Computed values

## monoclinic HfO2 in P21/c, H_i–N_i complex, M_tot = 0 μ_B at q = +2, M_tot = 1 μ_B at q = +1, metastable state at q = +2
r2SCAN + one-dimensional multiphonon theory with HSE06 coupling results
remark: a lower electronic state was found; one charge is never the lowest (negative U); one vibration describes it poorly; the host also self-traps holes; such values missed their lab check badly, and real capture can be far faster
σp(T = 300 K) for direct multiphonon capture of a hole at a defect of charge +1: 1.5e-19 cm²

## 4H-SiC, point defect Ir_Si, at the h site of Si, total magnetic moment 1 μ_B for q = 0 and 2 μ_B for q = -1
r2SCAN + one-dimensional multiphonon theory with HSE06 coupling results
remark: from an extrapolated curve; such values missed their lab check badly, and real capture can be far faster
σn(T = 300 K) for direct multiphonon capture of an electron at a defect of charge 0: 4.4e-16 cm²

## InGaZnO4 in P2/m, point defect Ir_Ga, ordered cation arrangement, net magnetization 0 μB (q = +2), 1 μB (q = +1)
r2SCAN + one-dimensional multiphonon theory with HSE06 coupling results
remark: a lower electronic state was found; from an extrapolated curve; other routes probably dominate; depends on where the coupling is taken; such values missed their lab check badly, and real capture can be far faster
σn(T = 300 K) for direct multiphonon capture of an electron at a defect of charge +2: 3.5e-16 cm²

## beta-Si3N4, Ge_Si–V_N complex, at the N site with 3 Si neighbors (average distance 1.74 Å), spin moment 1 μB in the -2 charge state and 0 μB in the -3 charge state, with the -3 charge state in a metastable structure
HSE06 + one-dimensional multiphonon theory results
remark: other routes probably dominate; the repulsion is overstated; such values missed their lab check badly, and real capture can be far faster
σn(T = 300 K) for direct multiphonon capture of an electron at a defect of charge -2: 6.7e-23 cm²
σn(T = 150 K) for direct multiphonon capture of an electron at a defect of charge -2: 2.4e-24 cm²
σn(T = 450 K) for direct multiphonon capture of an electron at a defect of charge -2: 3e-22 cm²
direct multiphonon electron capture coefficient at 300 K for the defect in charge state -2: 9.3e-16 cm³/s
local Arrhenius activation energy of the electron-capture cross-section σn at about 300 K, trap charge -2 before capture: 0.11 eV

## alpha-GaN, Sn_Ga–V_Ga complex, total magnetic moment 1 μB for q = -1 and 0 μB for q = -2
HISS + one-dimensional multiphonon theory with HSE06 coupling results
remark: such values missed their lab check badly, and real capture can be far faster
σn(T = 300 K) for direct multiphonon capture of an electron at a defect of charge -1: 8.8e-22 cm²

## diamond cubic Si in Fd-3m, Ge_Si–H_i complex, M_tot = 1 μ_B at q = 0, M_tot = 0 μ_B at q = -1, metastable state at q = 0
r2SCAN + one-dimensional multiphonon theory with HSE06 coupling results
remark: one charge is never the lowest (negative U); from an extrapolated curve; other routes probably dominate; near or past the s-wave limit, so it only shows fast capture; such values missed their lab check badly, and real capture can be far faster
σp(T = 300 K) for direct multiphonon capture of a hole at a defect of charge -1: 8e-14 cm²